Compound & Case & Theory & Remark & Electric quadrupole coupling constant C_Q of the O-17 nucleus [MHz] \\
\hline
reduced-density amorphous InGaZnO$_{4}$ (ρ = 5.24 g cm⁻³) & O atom (bonded to 1 In and 2 Ga at 1.82 to 2.05 Å), no defects, quench #5 & r2SCAN with semicore states & such values missed their lab check; a learned potential made the glass & 5.06 \\